When Ti2S3 (titanium(III) sulfide) [R-3] is calculated with DFT (r2SCAN), the real part of the dielectric function at 633 nm is 4.0 and the imaginary part of the dielectric constant at a wavelength of 633 nm is 6.2. We ran r2SCAN+rVV10 on Rb3Sr2UTe6 [C2/m] and found that its size of the spin moment per uranium atom with spin-orbit interaction included is 1.52 μ_B. We ran r2SCAN shifted to the HSE06 gap on barium bromapatite (Ba5(PO4)3Br) and found that its n_o(589 nm) is 1.74 and its real part of the refractive index for E ∥ c at 589 nm is 1.75. We ran r2SCAN+U shifted to the HSE06 gap on CaMnTi(PO4)3 [Cc] and found that its calculated onset energy in excess of the band gap E_g is 0.15 eV, its E_onset (direct absorption, α = 10/μm) is 3.22 eV, its 589 nm absorption coefficient due to k-conserving transitions is 0.00 per μm and its theoretical maximum power conversion efficiency of a 0.5 μm thick solar cell from direct absorption is 8.2 %. When Sr2AuGa7 [P-4m2] is calculated with DFT (r2SCAN), the volume is 21.0 Å3/atom. When ScCoIrB2 [I-4m2] is calculated with DFT (r2SCAN), the volume-normalised absorption cross-section of a small spherical particle in water over 400–700 nm is 14 μm²/μm³ and the volume-normalised absorption cross-section of a small spherical particle in water over 700–1350 nm is 6.8 μm²/μm³. We ran DFT (r2SCAN) on AuNpO5 [C2/m] and found that its calculated band gap is 0.71 eV. When CaSn3Te4 [Cmmm] is calculated with r2SCAN+rVV10, the E(VB) − E(VB−1) is 1.65 eV. When YZrAs [P4/nmm] is calculated with DFT (r2SCAN), the calculated band gap is 0.00 eV. We ran r2SCAN+U on Cs(UO2)2(C2O4)2(OH)·H2O [P21/m] and found that its calculated minimum vertical gap between the valence and conduction bands is 2.76 eV, its calculated band gap with SOC is 2.41 eV and its calculated E_g^dir (with SOC) is 2.41 eV. When Mn5Fe3 [Cmmm] is calculated with DFT (r2SCAN), the (ρλ)_max (worst transport axis) is 28.0 ×10⁻¹⁶ Ω m² and the spin polarization of the current is -16 %. When YbCuAs2 [P4/nmm] is calculated with DFT (r2SCAN), the occupied As 4s band center relative to the Fermi level is -10.88 eV, the number of 4p electrons per arsenic atom in filled states is 3.6 and the occupied As 4p band center relative to the Fermi level is -3.10 eV.